Simulation summary

formula	symmetry	method	mh* (harmonic average over directions) [mₑ]	ΔE_mix vs. R-3m RbPt₂Se₃ and R-3m RbPt₂S₃ [meV/atom]
ordered RbPt₂Se₁.₅S₁.₅	P1	HSE06	1.039	4.243